Simulation summary

DFT-PBEsol predicts that CsCl-type CaPd [Pm-3m] has a ΔHf of -0.61 eV atom⁻¹.
DFT-r2SCAN predicts that Ge substituting for Si in hexagonal WSi2 [P6222] (1 in 18) has an energy of substitution of 0.85 eV.
HISS predicts that a two-dimensional structure of rhombohedral Sn3S4Se2 [R3] (3L) has an average electron effective mass of 0.34 m_e.
DFT-PBEsol gives neutral Se on the S site (SeS) (site 3 of 3) in orthorhombic ordered PbS0.875Se0.125 [Cmmm] (32-atom cell, μi = μi(pure element)) a formation energy of 0.10 eV.